## hydroxylated low-cristobalite SiO₂(101) with 4.9 non-geminal silanols per nm², etch step (*O)3SiF + HF(g) + HF(g) → (*O)2SiF2 + *OH + HF(g) (HF breaking the Si-O back bond, with a second HF as the proton's relay), 1.63 nm^2 surface supercell
transition-state theory on HSE06-D3(BJ)//r2SCAN+rVV10 results
remark: r2SCAN+rVV10 missed its lab check on barriers
log10 of the rate constant of crossing the barrier in s⁻¹ (from the adsorbed state, 25 °C): -13.4
log10 of the rate constant of crossing the barrier in s⁻¹ (from the adsorbed state, 250 °C): -2.5
log10 of the rate constant of crossing the barrier in s⁻¹ (from the adsorbed state, 600 °C): 3.2